First-principles data

r2SCAN gives Co3MoN4 [I-42m] a calculated density of 6.26 g/cc, a decomposition energy (negative if stable) of 86 meV/atom and a cohesive energy (E_coh) of 4.97 eV atom⁻¹.